## hexagonal La2O3 [P-3m1], Si on La's site next to interstitial O, charge 0, spin 1/2, about C1 symmetry, nucleus: O with 1 O at 2.20 Å and 5 La at 2.49 to 2.84 Å, with the most spin
DD-PBE0 on HSE06 geometries results
remark: this charge is never the stable one
isotropic ¹⁷O hyperfine coupling a: -83.0 MHz
axial ¹⁷O hyperfine coupling b (A∥ = a + 2b): -84.6 MHz
quadrupole coupling eQVzz/h of ¹⁷O: -8.85 MHz
net spin on the atom (in its Voronoi cell): 0.549 electrons

## OZn, Al_Zn-Cu_Zn associate, charge +1, spin 1/2, about Cs symmetry, nucleus: O with 1 Cu at 1.93 Å and 3 Zn at 1.97 to 1.99 Å, 1.93 Å from the atom with the most spin, mean of 2 alike
r2SCAN on HSE06 geometries results
remark: in a test radical the isotropic part was over 25% off the all-electron value
isotropic ¹⁷O hyperfine coupling a: -19.0 MHz
axial ¹⁷O hyperfine coupling b (A∥ = a + 2b): -13.0 MHz

## alpha-Al2O3 [R-3c, no. 167], C_O-Mg_Al associate, charge 0, spin 1/2, about C1 symmetry, nucleus: O with 3 Al at 1.82 to 2.06 Å and 1 Mg at 2.05 Å, 2.54 Å from the atom with the most spin
HSE results
isotropic ¹⁷O hyperfine coupling a: -28.3 MHz
axial ¹⁷O hyperfine coupling b (A∥ = a + 2b): -9.28 MHz
quadrupole coupling eQVzz/h of ¹⁷O: 2.39 MHz
field-gradient asymmetry η: 0.28
net spin on the atom (in its Voronoi cell): 0.057 electrons
net s spin on the atom (in its PAW sphere): 0.004 electrons

## alpha-quartz GeO2 [P3121], N on O's site next to interstitial H, charge +1, spin 1/2, about C1 symmetry, nucleus: O with 2 Ge at 1.74 to 1.75 Å, 3.16 Å from the atom with the most spin
DD-PBE0 on HSE06 geometries results
isotropic ¹⁷O hyperfine coupling a: -1.58 MHz
axial ¹⁷O hyperfine coupling b (A∥ = a + 2b): -2.03 MHz
quadrupole coupling eQVzz/h of ¹⁷O: -7.38 MHz
net spin on the atom (in its Voronoi cell): 0.009 electrons

## monoclinic ZrO2 [P21/c], Hf on Zr's site next to N on O's site, charge +2, spin 1/2, on the O site with 3 Zr at a mean 2.09 Å, about C1 symmetry, nucleus: O with 1 Hf at 2.13 Å and 3 Zr at 2.14 to 2.29 Å, 2.61 Å from the atom with the most spin
DD-PBE0 on HSE06 geometries results
isotropic ¹⁷O hyperfine coupling a: -3.22 MHz
axial ¹⁷O hyperfine coupling b (A∥ = a + 2b): -2.14 MHz
quadrupole coupling eQVzz/h of ¹⁷O: -0.94 MHz
net spin on the atom (in its Voronoi cell): 0.011 electrons

## HfSiO4 [I41/amd], F on O's site next to F on O's site, charge +1, spin 1/2, about C2 symmetry, nucleus: O with 1 Si at 1.63 Å and 2 Hf at 2.12 to 2.26 Å, 3.49 Å from the atom with the most spin, mean of 2 alike
PBEsol on HSE06 geometries results
remark: this charge is never the stable one
isotropic ¹⁷O hyperfine coupling a: -1.86 MHz
axial ¹⁷O hyperfine coupling b (A∥ = a + 2b): -0.59 MHz
quadrupole coupling eQVzz/h of ¹⁷O: -2.60 MHz
net spin on the atom (in its Voronoi cell): 0.004 electrons

## monoclinic HfO2 [P21/c, no. 14], Si_Hf-Ta_Hf associate, charge 0, spin 1/2, about C1 symmetry, nucleus: O with 1 Si at 1.67 Å and 2 Hf at 2.13 to 2.18 Å, 1.67 Å from the atom with the most spin
DD-PBE0 on HSE06 geometries results
isotropic ¹⁷O hyperfine coupling a: -67.2 MHz
axial ¹⁷O hyperfine coupling b (A∥ = a + 2b): -8.94 MHz
quadrupole coupling eQVzz/h of ¹⁷O: -3.27 MHz
net spin on the atom (in its Voronoi cell): 0.056 electrons

## MgO, F_O-Va_Mg associate, charge +2, spin 3/2, about C2v symmetry, nucleus: O with 6 Mg at 2.08 to 2.14 Å, 5.12 Å from the atom with the most spin, mean of 2 alike
r2SCAN on HSE06 geometries results
remark: HSE06, which gave the structure, may spread the hole too far; in a test radical the isotropic part was over 25% off the all-electron value
isotropic ¹⁷O hyperfine coupling a: -1.36 MHz
axial ¹⁷O hyperfine coupling b (A∥ = a + 2b): -2.03 MHz

## monoclinic Ga2O3, Ca_Ga-Hf_Ga associate, charge +1, spin 1/2, on the Ga site with 6 O at a mean 2.00 Å and the Ga site with 6 O at a mean 2.00 Å, about C1 symmetry, nucleus: O with 2 Ga at 1.91 to 2.07 Å and 1 Ca at 2.29 Å, with the most spin
PBEsol on HSE06 geometries results
isotropic ¹⁷O hyperfine coupling a: -24.6 MHz
axial ¹⁷O hyperfine coupling b (A∥ = a + 2b): -76.2 MHz
quadrupole coupling eQVzz/h of ¹⁷O: -7.03 MHz
net spin on the atom (in its Voronoi cell): 0.521 electrons

## alpha-quartz O2Si, Ge_Si-K_i associate, charge 0, spin 1/2, about C1 symmetry, nucleus: O with 1 Si at 1.59 Å, 1 Ge at 1.90 Å and 1 K at 2.56 Å, 1.9 Å from the atom with the most spin
PBEsol on HSE06 geometries results
remark: this charge is never the stable one
isotropic ¹⁷O hyperfine coupling a: -141 MHz
axial ¹⁷O hyperfine coupling b (A∥ = a + 2b): -25.1 MHz
quadrupole coupling eQVzz/h of ¹⁷O: -4.18 MHz
net spin on the atom (in its Voronoi cell): 0.168 electrons

## rutile (O2Ti), Tc_Ti defect, charge -2, spin 3/2, about Cs symmetry, nucleus: O with 2 Ti at 1.86 to 1.95 Å and 1 Tc at 2.06 Å, 2.06 Å from the atom with the most spin, mean of 2 alike
r2SCAN on HSE06 geometries results
remark: this charge is never the stable one; in a test radical the isotropic part was over 25% off the all-electron value
isotropic ¹⁷O hyperfine coupling a: -2.66 MHz
axial ¹⁷O hyperfine coupling b (A∥ = a + 2b): -1.62 MHz